DFT results

Task: estimate the r²SCAN result for the (101) surface of Mg(OH)F (space group Pnma) (ending in H over F).
Answer: position of filled surface states above the valence band edge 0.48 eV, offset of the empty surface band minimum below the bulk CBM 0.49 eV and tensile surface stress τ averaged over in-plane directions 0.2 N/m